Calculated properties

| Crystal | Case | Functional | Remark | C 1s core-electron binding energy (CEBE) from the adsorbate-free substrate's vacuum level on a scale anchored to one measured line [eV] |
|---|---|---|---|---|
| α-cristobalite SiO2(101) surface with 4.9 single silanol groups per nm² | C atom (in C8H11O2Si; bonded to 2 C and Si) of the adsorbed product of the step O-H* + SiPh(OMe)3 → O-SiPh(OMe)2* + MeOH, areal coverage of 0.61 per square nanometer | PBEsol ΔSCF on r²SCAN+rVV10 geometries | its lab check passed, but had no case like this; the product may have lower forms | 290.03 |